Relaxed structures from a DFT study of an O vacancy near the interface of Al2O3 on Si(001)

They can include metastable forms and reference structures, such as a clean host or a free molecule. Learned potentials proposed many of the starting structures, and made any amorphous part.

A periodic cell (Al54H4O92Si104), relaxed in r2SCAN:
254
Lattice="10.8885 0 0 0 10.8885 0 0.0498 0.3116 31.9149" pbc="T T T"
O 1.41 4.204 0.059
O 3.962 7.079 0.102
O 9.443 1.489 0.263
Si 0.188 5.243 0.525
Si 5.046 5.913 0.531
Si 5.972 10.4 0.508
Si 10.607 0.42 0.646
Si 8.212 2.538 0.581
Si 2.511 3.14 0.703
Si 7.702 8.738 0.67
Si 2.973 8.227 0.757
Si 1.316 6.917 1.824
Si 6.721 1.341 1.882
Si 1.359 1.509 1.939
Si 9.473 4.14 1.85
Si 6.743 6.956 1.852
Si 9.486 9.647 1.888
Si 4.046 4.319 1.976
Si 4.266 9.654 2.01
Si 2.78 0.136 3.228
Si 5.411 2.827 3.198
Si 8.15 5.572 3.165
Si 10.868 8.267 3.201
Si 8.162 0.126 3.313
Si 10.836 2.843 3.297
Si 2.657 5.633 3.316
Si 5.5 8.258 3.389
Si 4.069 1.516 4.626
Si 1.322 4.223 4.64
Si 6.801 4.199 4.55
Si 9.498 6.927 4.583
Si 1.369 9.649 4.554
Si 9.513 1.487 4.666
Si 4.056 6.941 4.675
Si 6.847 9.642 4.702
Si 0.021 0.114 5.956
Si 5.443 0.147 5.99
Si 2.701 2.863 5.985
Si 8.148 2.874 5.977
Si 5.445 5.55 5.955
Si 10.861 5.59 5.982
Si 2.704 8.322 5.987
Si 8.198 8.276 6.02
Si 1.354 1.483 7.343
Si 4.084 4.215 7.328
Si 9.513 4.225 7.346
Si 6.8 6.914 7.342
Si 1.353 6.951 7.344
Si 4.072 9.67 7.347
Si 9.566 9.659 7.344
Si 6.805 1.509 7.355
Si 2.716 0.132 8.711
Si 8.196 0.138 8.693
Si 10.875 2.85 8.699
Si 5.438 2.876 8.699
Si 2.737 5.584 8.687
Si 8.169 5.581 8.716
Si 0.019 8.318 8.715
Si 5.444 8.298 8.695
Si 4.085 1.503 10.039
Si 1.364 4.222 10.036
Si 6.83 9.661 10.044
Si 9.531 1.495 10.098
Si 6.811 4.22 10.071
Si 4.098 6.932 10.074
Si 9.531 6.974 10.054
Si 1.362 9.667 10.098
Si 5.489 0.174 11.371
Si 2.713 2.843 11.389
Si 8.142 2.852 11.448
Si 5.505 5.606 11.446
Si 10.901 5.611 11.376
Si 2.73 8.29 11.43
Si 8.181 8.317 11.443
Si 10.888 0.132 11.482
Si 4.132 4.171 12.695
Si 9.509 4.288 12.714
Si 4.152 9.685 12.684
Si 1.378 1.512 12.815
Si 6.801 1.478 12.846
Si 1.35 6.932 12.791
Si 6.874 6.964 12.86
Si 9.494 9.674 12.86
Si 2.802 5.522 14.009
Si 10.821 2.942 14.058
Si 5.504 8.423 14.111
Si 2.827 10.987 14.078
Si 5.421 2.861 14.171
Si 8.248 5.575 14.236
Si 10.852 8.276 14.184
Si 8.13 0.145 14.285
Si 4.124 6.975 15.269
Si 1.422 4.196 15.361
Si 1.409 9.671 15.396
Si 9.483 1.66 15.526
Si 6.797 4.202 15.537
Si 4.083 1.47 15.571
Si 9.574 6.941 15.704
Si 6.751 9.676 15.73
Si 0.443 0.615 16.436
Si 2.142 2.294 16.569
Si 2.654 8.136 16.638
Si 5.664 5.911 16.653
Si 0.504 5.804 16.762
Si 7.941 2.745 17.029
Si 5.589 0.432 17.098
Si 7.955 8.1 17.055
O 1.561 7.01 17.214
O 6.828 6.901 17.331
O 6.966 1.39 17.512
H 4.852 5.374 17.762
O 3.598 8.726 17.8
H 0.142 0.365 17.878
O 2.175 2.379 18.237
O 0.421 5.028 18.206
O 8.508 8.763 18.425
O 8.273 3.377 18.457
O 5.208 0.376 18.742
Al 1.642 0.875 19.287
Al 1.083 3.646 19.258
O 1.542 10.05 19.292
Al 7.048 0.917 19.395
Al 3.757 8.31 19.464
O 8.813 0.645 19.607
O 2.534 4.7 19.562
O 5.465 7.673 19.599
Al 1.194 6.09 19.699
O 0.392 2.067 19.771
O 5.477 4.739 19.807
O 7.963 5.666 19.834
Al 8.683 9.679 19.945
Al 6.304 6.212 19.986
O 2.284 7.5 20.016
Al 7.627 3.819 20.118
O 10.721 7.257 20.061
O 6.593 2.318 20.306
O 6.936 10.214 20.341
Al 4.482 0.227 20.43
Al 0.892 8.81 20.363
O 2.941 1.077 20.493
Al 3.948 4.464 20.534
O 0.323 4.735 20.57
Al 9.844 1.624 20.665
Al 9.147 6.699 20.667
O 4.314 9.423 20.735
O 10.217 9.691 20.831
Al 6.066 8.746 20.984
O 9.084 3.179 21.131
O 8.131 8.171 21.096
O 4.181 3.078 21.595
O 6.17 6.668 21.764
O 5.248 0.763 21.953
Al 2.875 1.946 22.03
O 6.953 4.102 22.023
O 3.46 5.531 21.972
Al 5.885 2.531 22.05
Al 10.454 4.551 22.118
O 1.422 9.21 22.122
O 10.552 0.977 22.155
O 9.101 5.771 22.209
O 1.59 3.179 22.343
Al 10.706 10.056 22.561
Al 4.714 6.48 22.724
O 6.295 9.179 22.748
O 7.414 1.714 22.882
Al 8.362 3.173 22.919
Al 8.258 8.507 22.9
Al 6.73 10.974 22.924
Al 2.224 4.706 22.955
O 0.769 5.67 23.034
Al 7.264 5.633 23.069
O 10.041 8.332 23.197
O 2.134 0.967 23.272
O 4.059 7.962 23.267
O 8.432 10.274 23.321
Al 0.513 1.993 23.422
O 10.114 3.296 23.397
Al 2.499 8.752 23.393
O 5.3 2.734 23.945
O 5.537 5.585 23.961
Al 0.08 7.036 23.952
O 7.712 7.219 23.986
O 7.973 4.393 24.256
Al 5.03 9.209 24.274
O 10.917 10.688 24.34
O 3.018 4.169 24.422
O 5.816 10.847 24.52
O 1.553 7.829 24.593
O 3.265 9.839 24.585
Al 4.795 4.22 24.683
Al 9.241 10.608 24.885
Al 2.043 0.365 24.988
Al 5.02 1.403 25.035
O 0.959 2.125 25.256
O 10.304 6.201 25.352
Al 8.912 5.101 25.514
O 3.372 1.528 25.572
Al 7.437 7.75 25.67
O 5.738 8.308 25.669
Al 2.352 3.103 25.809
O 8.465 9.297 25.824
O 8.819 1.132 26.003
Al 2.023 8.337 26.257
O 7.792 6.129 26.407
O 5.847 1.945 26.52
O 4.578 4.319 26.457
O 1.548 10.111 26.46
O 9.933 4.117 26.585
O 1.909 4.842 26.62
O 3.516 7.383 26.772
Al 0.299 5.647 26.885
Al 9.712 2.45 27.049
Al 7.363 1.339 27.059
Al 3.492 5.646 27.078
O 0.842 7.418 27.234
Al 5.216 8.044 27.435
O 2.843 2.807 27.65
Al 8.274 9.584 27.591
Al 4.779 2.83 27.672
O 7.269 8.185 27.745
Al 0.55 10.744 27.778
O 10.815 1.496 28.026
O 8.146 2.565 28.009
O 10.006 9.665 27.999
O 7.14 10.857 28.119
O 5.684 6.435 28.233
Al 7.657 6.474 28.16
O 4.765 9.377 28.388
O 0.452 5.061 28.631
O 9.456 6.849 28.555
Al 10.709 8.043 28.553
Al 1.937 4.126 28.721
O 4.49 1.309 28.762
O 3.383 5.172 28.831
Al 2.753 1.502 28.932
O 5.74 3.695 28.904
O 1.874 10.886 28.986
Al 5.492 10.726 29.121
O 8.061 5.083 29.224
Al 7.466 3.461 29.417
Al 5.077 5.281 29.425
Al 9.841 5.315 29.608
O 1.692 2.682 29.776
Al 10.788 2.252 29.93
O 0.617 8.587 29.918
Al 1.342 10.003 30.463
O 5.755 10.874 30.826
O 0.28 0.51 30.967
O 5.519 5.556 31.041
O 7.528 3.082 31.082
O 10.314 5.99 31.123
H 8.14 8.675 31.185
H 3.371 2.826 31.532
O 2.53 9.656 31.614

A periodic cell (Al54H4O92Si104, charge +2), relaxed in r2SCAN:
254
Lattice="10.8885 0 0 0 10.8885 0 0.0498 0.3116 31.9149" pbc="T T T"
Si 10.581 0.475 0.383
Si 6.046 10.402 0.439
Si 2.533 3.203 0.472
Si 0.201 5.313 0.499
Si 5.138 5.959 0.534
Si 3.056 8.232 0.617
Si 7.771 8.745 0.571
Si 8.437 2.591 0.678
Si 1.401 1.514 1.703
Si 1.422 6.939 1.744
Si 6.885 1.29 1.826
Si 4.085 4.307 1.845
Si 6.865 6.967 1.8
Si 9.528 9.722 1.77
Si 9.684 4.11 1.944
Si 4.342 9.637 1.916
Si 2.839 0.153 3.079
Si 5.511 2.813 3.075
Si 8.252 5.567 3.133
Si 0.05 8.318 3.083
Si 2.723 5.609 3.243
Si 8.238 0.087 3.306
Si 0.119 2.769 3.291
Si 5.566 8.246 3.325
Si 4.145 1.51 4.511
Si 6.866 4.192 4.481
Si 9.591 6.96 4.511
Si 1.441 9.673 4.459
Si 9.603 1.456 4.631
Si 1.439 4.198 4.615
Si 4.131 6.922 4.609
Si 6.908 9.61 4.67
Si 0.102 0.092 5.923
Si 5.498 0.14 5.921
Si 2.815 2.841 5.943
Si 8.219 2.864 5.915
Si 5.517 5.537 5.906
Si 0.049 5.588 5.913
Si 2.769 8.323 5.904
Si 8.272 8.26 5.984
Si 1.435 1.474 7.299
Si 6.867 1.499 7.298
Si 4.17 4.203 7.298
Si 9.576 4.228 7.289
Si 6.869 6.899 7.303
Si 1.423 6.951 7.285
Si 9.634 9.646 7.312
Si 4.13 9.664 7.29
Si 0.051 2.846 8.647
Si 2.802 5.578 8.64
Si 5.502 8.291 8.649
Si 2.779 0.117 8.679
Si 8.253 0.13 8.651
Si 5.513 2.861 8.672
Si 8.23 5.567 8.685
Si 0.082 8.3 8.681
Si 4.144 1.492 10.013
Si 1.422 4.219 9.997
Si 4.153 6.927 10.04
Si 9.588 6.962 10.03
Si 6.885 9.654 10.01
Si 9.586 1.494 10.058
Si 6.873 4.209 10.052
Si 1.417 9.656 10.072
Si 5.542 0.161 11.351
Si 2.764 2.838 11.363
Si 8.2 2.841 11.432
Si 0.065 5.597 11.356
Si 5.552 5.597 11.423
Si 2.781 8.277 11.409
Si 8.229 8.307 11.418
Si 0.045 0.126 11.453
Si 4.173 4.17 12.686
Si 9.56 4.279 12.707
Si 4.2 9.674 12.668
Si 1.417 1.512 12.794
Si 6.846 1.471 12.833
Si 1.395 6.92 12.778
Si 6.917 6.956 12.844
Si 9.533 9.672 12.843
Si 2.835 5.51 14.016
Si 10.859 2.93 14.064
Si 5.541 8.408 14.106
Si 2.867 10.985 14.054
Si 5.463 2.855 14.165
Si 8.289 5.566 14.227
Si 10.888 8.268 14.167
Si 8.163 11.026 14.284
Si 4.161 6.965 15.278
Si 1.45 4.189 15.382
Si 1.449 9.669 15.369
Si 9.51 1.651 15.539
Si 6.84 4.194 15.542
Si 4.103 1.472 15.562
Si 9.6 6.944 15.7
Si 6.77 9.675 15.732
Si 0.475 0.598 16.431
Si 2.167 2.282 16.593
Si 2.68 8.136 16.633
Si 5.697 5.895 16.667
Si 0.523 5.809 16.777
Si 5.583 0.431 17.108
Si 7.956 2.728 17.061
Si 7.967 8.096 17.06
O 1.58 7.018 17.192
O 6.845 6.9 17.342
O 6.961 1.382 17.531
H 4.909 5.336 17.785
O 3.58 8.727 17.829
H 0.175 0.306 17.864
O 0.428 5.056 18.237
O 2.2 2.359 18.263
O 8.496 8.751 18.442
O 8.261 3.339 18.511
O 5.18 0.398 18.759
Al 1.612 0.878 19.32
Al 1.064 3.645 19.262
Al 7.013 0.908 19.415
O 1.498 10.054 19.356
Al 3.706 8.299 19.492
O 8.775 0.624 19.63
O 2.504 4.678 19.627
O 0.338 2.078 19.708
O 5.405 7.627 19.665
Al 1.157 6.067 19.777
O 5.418 4.696 19.886
O 7.916 5.623 19.9
Al 8.633 9.656 19.962
Al 6.251 6.168 20.057
O 10.682 7.225 20.137
O 2.236 7.497 20.067
Al 7.604 3.788 20.166
Al 4.437 0.245 20.449
O 6.566 2.292 20.366
Al 0.836 8.803 20.404
O 6.892 10.198 20.363
O 2.886 1.089 20.572
Al 9.826 1.62 20.641
Al 3.894 4.423 20.619
O 0.284 4.697 20.616
Al 9.109 6.653 20.728
O 4.271 9.439 20.736
O 10.14 9.632 20.871
Al 6.005 8.747 20.993
O 8.062 8.127 21.136
O 9.072 3.158 21.209
O 4.138 3.066 21.746
O 6.13 6.601 21.833
O 5.189 0.76 22.003
O 10.627 0.936 22.051
Al 2.824 1.919 22.13
Al 5.853 2.519 22.112
O 6.918 4.069 22.082
O 3.378 5.481 22.051
Al 10.425 4.436 22.168
O 1.35 9.242 22.178
O 9.089 5.733 22.287
O 1.502 3.112 22.43
Al 10.604 10.059 22.58
Al 4.658 6.419 22.766
O 6.206 9.177 22.769
O 7.363 1.69 22.949
Al 8.214 8.488 22.921
Al 6.647 10.969 22.944
Al 8.3 3.149 22.991
Al 2.171 4.629 23.048
O 0.698 5.567 23.136
Al 7.208 5.617 23.111
O 4.009 7.919 23.232
O 9.99 8.35 23.275
O 8.343 10.264 23.284
Al 2.455 8.687 23.375
O 2.127 0.98 23.468
Al 0.42 1.813 23.494
O 10.035 3.153 23.513
O 5.487 5.585 24.043
Al 10.858 6.968 23.964
O 7.655 7.225 24.033
O 5.395 2.763 24.18
Al 5.019 9.188 24.23
O 7.908 4.387 24.308
O 10.651 10.98 24.332
O 3.015 4.087 24.492
O 3.321 9.767 24.538
O 1.482 7.775 24.573
O 5.826 10.857 24.608
Al 4.77 4.242 24.821
Al 9.003 10.75 24.876
Al 2.423 0.294 25.07
Al 5.283 1.467 25.326
O 0.892 2.28 25.415
O 10.155 6.194 25.4
Al 8.767 5.108 25.588
O 5.607 8.268 25.649
Al 7.328 7.792 25.689
O 3.529 1.519 25.752
O 8.338 9.386 25.823
Al 2.373 3.171 25.957
O 8.794 1.296 26.093
Al 1.894 8.229 26.232
O 1.565 10.045 26.337
Al 10.273 2.375 26.384
O 1.724 4.881 26.535
O 7.656 6.157 26.488
O 9.809 4.067 26.617
O 4.433 4.395 26.611
O 3.357 7.359 26.846
O 6.075 2.128 26.888
Al 0.154 5.559 26.893
Al 3.185 5.615 27.174
O 0.672 7.365 27.22
Al 5.033 8.134 27.386
Al 7.7 1.621 27.585
Al 8.16 9.663 27.577
Al 0.57 10.695 27.621
O 2.794 2.875 27.73
O 7.09 8.288 27.689
O 10.91 1.447 27.788
Al 4.686 2.877 27.848
O 9.962 9.73 27.941
Al 7.398 6.608 28.185
O 7.137 10.95 28.22
O 4.65 9.524 28.291
O 5.472 6.594 28.351
Al 10.589 8.12 28.479
O 9.179 7.136 28.663
O 0.104 5.115 28.785
O 4.32 1.391 28.919
Al 2.52 1.618 28.92
O 8.746 2.247 28.868
O 1.823 10.876 28.9
O 2.977 5.326 29.028
O 5.41 3.905 29.145
Al 5.405 10.829 29.089
O 7.858 5.25 29.306
Al 4.668 5.532 29.472
Al 10.342 1.821 29.557
Al 1.495 4.417 29.642
Al 9.547 5.724 29.643
O 1.159 2.649 29.758
O 0.637 8.445 29.831
Al 6.751 4.282 30.232
Al 1.323 9.904 30.317
O 0.06 0.308 30.711
O 5.765 10.899 30.786
O 5.612 5.553 30.977
H 8.205 8.666 31.09
H 3.318 2.988 31.186
O 10.119 5.987 31.222
O 7.567 3.582 31.483
O 1.492 4.649 31.543
O 2.517 9.635 31.493
O 9.652 2.034 31.688
O 4.104 7.374 31.848

A periodic cell (Al54H4O92Si104, charge +2), relaxed in r2SCAN:
254
Lattice="10.8885 0 0 0 10.8885 0 0.0498 0.3116 31.9149" pbc="T T T"
O 1.522 4.266 0.072
O 4.129 7.04 0.113
Si 8.592 2.623 0.389
Si 6.126 10.385 0.467
Si 5.165 5.846 0.556
Si 7.833 8.703 0.648
Si 10.812 0.308 0.714
Si 2.638 3.177 0.677
Si 3.127 8.199 0.674
Si 0.406 5.314 0.754
Si 6.99 1.389 1.675
Si 6.878 6.915 1.829
Si 1.533 1.501 1.926
Si 9.668 4.119 1.902
Si 9.564 9.638 1.918
Si 4.38 9.669 1.933
Si 4.172 4.294 2.011
Si 1.55 6.966 1.95
Si 5.624 2.808 3.115
Si 2.934 0.125 3.222
Si 8.281 5.554 3.165
Si 0.122 8.299 3.233
Si 8.273 0.17 3.281
Si 0.104 2.793 3.321
Si 5.602 8.245 3.329
Si 2.834 5.616 3.393
Si 6.933 4.187 4.542
Si 4.253 1.513 4.575
Si 9.628 6.923 4.572
Si 1.504 9.67 4.573
Si 6.935 9.653 4.645
Si 9.635 1.473 4.678
Si 1.454 4.21 4.658
Si 4.218 6.949 4.705
Si 0.14 0.11 5.972
Si 5.558 0.135 5.979
Si 2.856 2.844 5.959
Si 8.265 2.866 5.979
Si 5.585 5.538 5.964
Si 0.085 5.579 5.982
Si 2.824 8.316 5.992
Si 8.298 8.285 5.976
Si 1.481 1.488 7.332
Si 6.91 1.5 7.347
Si 4.199 4.211 7.322
Si 9.618 4.226 7.349
Si 1.46 6.945 7.34
Si 6.921 6.921 7.333
Si 9.662 9.649 7.33
Si 4.178 9.672 7.348
Si 2.811 0.125 8.712
Si 8.29 0.126 8.684
Si 0.095 2.846 8.688
Si 5.535 2.863 8.695
Si 2.835 5.572 8.678
Si 8.269 5.581 8.716
Si 0.105 8.304 8.704
Si 5.542 8.289 8.686
Si 4.169 1.5 10.041
Si 1.454 4.221 10.033
Si 6.916 9.655 10.038
Si 9.619 1.492 10.08
Si 6.896 4.218 10.062
Si 4.182 6.927 10.063
Si 9.618 6.97 10.058
Si 1.438 9.662 10.088
Si 5.565 0.161 11.366
Si 2.787 2.837 11.391
Si 8.22 2.842 11.434
Si 0.088 5.599 11.375
Si 5.576 5.596 11.437
Si 2.798 8.277 11.416
Si 8.251 8.308 11.441
Si 0.066 0.125 11.47
Si 4.2 4.171 12.697
Si 9.572 4.28 12.708
Si 4.213 9.675 12.669
Si 1.428 1.511 12.806
Si 6.867 1.473 12.838
Si 1.413 6.926 12.786
Si 6.931 6.955 12.853
Si 9.552 9.676 12.854
Si 2.852 5.511 14.008
Si 2.873 10.979 14.05
Si 10.861 2.929 14.066
Si 5.543 8.403 14.103
Si 5.483 2.852 14.17
Si 8.295 5.56 14.225
Si 10.9 8.269 14.169
Si 8.174 11.025 14.287
Si 4.16 6.964 15.276
Si 1.46 4.196 15.36
Si 1.457 9.671 15.369
Si 4.098 1.474 15.543
Si 9.506 1.655 15.544
Si 6.847 4.196 15.548
Si 9.598 6.943 15.681
Si 6.765 9.674 15.717
Si 0.486 0.611 16.406
Si 2.174 2.295 16.575
Si 2.68 8.136 16.627
Si 0.525 5.818 16.733
Si 5.683 5.884 16.663
Si 7.947 8.078 17.022
Si 5.557 0.424 17.076
Si 7.945 2.723 17.062
O 1.575 7.022 17.19
O 6.826 6.894 17.335
O 6.911 1.399 17.515
H 0.184 0.322 17.84
H 4.896 5.325 17.783
O 3.584 8.712 17.83
O 0.425 5.041 18.179
O 2.205 2.359 18.254
O 8.47 8.718 18.41
O 8.25 3.296 18.535
O 5.146 0.393 18.741
Al 1.56 0.852 19.247
Al 1.042 3.631 19.203
O 1.458 10.023 19.282
Al 6.948 0.904 19.38
O 8.712 0.596 19.533
Al 3.672 8.265 19.484
O 0.287 2.069 19.621
O 2.465 4.684 19.621
Al 1.109 6.043 19.725
O 5.363 7.587 19.694
O 5.409 4.665 19.899
O 7.877 5.596 19.894
Al 8.575 9.641 19.894
O 2.196 7.47 20.05
Al 6.225 6.146 20.094
O 10.64 7.194 20.087
Al 7.546 3.777 20.159
Al 0.788 8.773 20.311
O 6.854 10.19 20.339
Al 4.382 0.221 20.409
O 6.55 2.268 20.384
O 2.811 1.022 20.545
Al 9.735 1.643 20.491
O 0.199 4.668 20.52
Al 3.859 4.417 20.595
Al 9.067 6.643 20.698
O 4.23 9.417 20.724
O 10.081 9.564 20.776
Al 5.973 8.747 20.966
O 7.989 8.097 21.101
O 9.021 3.142 21.203
O 4.09 3.02 21.643
O 10.499 0.864 21.875
O 6.098 6.53 21.874
O 5.151 0.729 21.957
Al 2.782 1.91 22.06
Al 5.793 2.498 22.112
O 6.883 4.034 22.137
Al 10.363 4.42 22.076
O 3.353 5.415 22.093
O 1.307 9.26 22.08
O 1.438 3.087 22.277
O 9.051 5.719 22.265
Al 10.532 9.997 22.463
O 6.194 9.142 22.745
Al 4.625 6.374 22.795
Al 8.136 8.468 22.888
Al 6.605 10.946 22.918
O 7.298 1.679 23.016
Al 8.273 3.118 23.015
Al 2.082 4.568 23.022
O 0.655 5.553 22.999
Al 0.306 1.749 23.207
Al 7.178 5.578 23.152
O 3.99 7.91 23.206
O 9.935 8.333 23.2
Al 2.421 8.674 23.25
O 8.323 10.256 23.255
O 2.01 1.059 23.444
O 10.054 3.109 23.467
Al 10.844 6.95 23.85
O 5.126 2.685 24.01
O 7.619 7.202 24.021
O 5.395 5.506 24.089
Al 4.96 9.153 24.211
O 10.693 10.997 24.21
O 7.96 4.372 24.355
O 1.445 7.782 24.425
O 3.178 9.737 24.524
O 5.667 10.817 24.515
O 2.754 3.985 24.551
Al 4.572 4.151 24.762
Al 9.052 10.747 24.824
Al 2.141 11.121 25.017
Al 4.941 1.375 25.136
O 10.312 6.142 25.313
Al 8.909 5.119 25.588
O 5.648 8.308 25.644
O 3.247 1.471 25.711
Al 7.358 7.801 25.682
O 8.337 9.395 25.774
Al 1.923 8.327 26.05
O 8.78 1.205 26.075
Al 2.253 3.049 26.137
O 1.415 10.089 26.345
O 0.7 1.913 26.401
O 4.434 4.223 26.53
O 7.884 6.255 26.473
O 5.767 1.925 26.608
O 9.99 4.228 26.731
O 3.319 7.42 26.674
O 1.895 4.793 26.857
Al 0.318 5.636 26.912
O 0.712 7.456 27.026
Al 7.366 1.555 27.143
Al 9.852 2.507 27.096
Al 3.624 5.718 27.299
Al 4.945 8.109 27.312
Al 0.501 0.304 27.498
Al 8.168 9.766 27.522
Al 4.719 2.81 27.798
O 7.261 8.3 27.784
O 9.965 9.937 27.805
O 2.837 2.795 27.887
O 8.174 2.866 27.94
O 5.206 6.481 27.982
Al 10.625 8.367 28.103
Al 7.859 6.703 28.184
O 7.119 11.026 28.158
O 4.698 9.476 28.283
O 10.358 1.514 28.534
O 9.519 7.116 28.676
O 4.433 1.282 28.916
Al 1.948 4.196 28.895
O 0.546 5.307 28.865
O 1.722 10.935 28.868
O 5.725 3.622 28.968
O 3.436 5.125 29.021
Al 2.72 1.495 29.098
Al 5.494 10.738 29.111
O 7.329 5.488 29.228
Al 7.469 3.758 29.312
Al 5.321 5.355 29.393
O 0.62 8.316 29.627
O 1.502 2.638 29.895
Al 10.79 6.605 29.857
Al 10.889 1.719 30.187
Al 1.419 9.756 30.237
O 8.206 3.31 30.797
O 5.868 10.78 30.791
O 0.417 11.026 31.036
O 5.53 5.421 31.094
H 8.321 8.673 31.167
O 2.639 9.361 31.315
H 3.453 2.896 31.449
O 10.499 6.305 31.466
O 9.984 1.905 31.794
